compound; space group; system; method; trap level Et − Ev (+/3+) [eV]; trap level Et − Ev (0/+) [eV]; acceptor ionization energy (−/0) [eV]
wurtzite BeO; P6_3mc; defect pair of an O vacancy and F on the O site; DFT-r2SCAN; 2.62; 6.29; 6.63